Ho5In3Al (P63/mcm) by GGA-PBEsol (remark: 4f moments left out) -> net spin moment 0.0 μB/atom
Pb2ZnMoO6 (R3) by r²SCAN+U -> net spin moment 0.0 μB/atom
GaAlGeSiAs2 (P3m1) by r²SCAN -> net spin moment 0.0 μB/atom
Er2HfS5 (Pbam) by r²SCAN+rVV10 (remark: 4f moments left out) -> net spin moment 0.0 μB/atom
Cu2NiTiO4 (Pbcm) by r²SCAN+U -> net spin moment 0.0 μB/atom
Li3Pd2Tl4 (P-3m1) by r²SCAN -> net spin moment 0.0 μB/atom
wurtzite magnesium telluride by r²SCAN+rVV10 -> net spin moment 0.0 μB/atom
ScNb3O6 (R-3) by HSE -> net spin moment 0.0 μB/atom
GaV4N3 (P63/mmc) by LDA -> net spin moment 0.0 μB/atom
CaCuO2 (P4/mmm) by r²SCAN+U -> net spin moment 0.0 μB/atom
AlV3O6F2 (Pmm2) by r²SCAN+U (remark: the magnetic order is undecided) -> net spin moment 0.3 μB/atom
PtSnO4 (C2/m) by r²SCAN -> net spin moment 0.0 μB/atom
ScZr3N3 (Cm) by GGA-PBEsol -> net spin moment 0.0 μB/atom
ordered ZnGa0.25Al0.75 (R-3m) by r²SCAN -> net spin moment 0.0 μB/atom
2H-tin disulfide by vdW-DF-cx -> net spin moment 0.0 μB/atom
LiNiCr(PO4)2 (Pmn21) by r²SCAN+U -> net spin moment 0.0 μB/atom
ordered ZnTe0.8Se0.2 (P3m1) by HSE06+D3 -> net spin moment 0.0 μB/atom
Cs2Nb(O2)F5 (Fmm2) by r²SCAN+rVV10 -> net spin moment 0.0 μB/atom
V2SiTe4 (P-1) by r²SCAN+rVV10 -> net spin moment 0.0 μB/atom
Mn2FeB4 (Immm) by r²SCAN -> net spin moment 1.0 μB/atom
beta-lithium nitride by r²SCAN -> net spin moment 0.0 μB/atom
ThSnS (P4/nmm) by r²SCAN+rVV10 -> net spin moment 0.0 μB/atom
TlBiNiMnO6 (P-1) by r²SCAN+U -> net spin moment 0.5 μB/atom
CsNaHg2F6 (Pmc21) by r²SCAN -> net spin moment 0.0 μB/atom